{"formula": "BiRhSb", "sg": "P2_1/c", "case": "(11-1) face", "xc": "RPBE", "surface energy γ [J/m2]": 0.66}
{"formula": "ZnCa3O", "sg": "Pm-3m", "case": "(211) face", "xc": "r²SCAN", "surface energy γ [J/m2]": 0.80}
{"formula": "V2TiO4", "sg": "C2/m", "case": "(101) face", "xc": "r2SCAN+rVV10", "surface energy γ [J/m2]": 1.65}
{"formula": "TaMo2", "sg": "I4/mmm", "case": "(101) surface", "xc": "r2SCAN+rVV10", "surface energy γ [J/m2]": 3.84}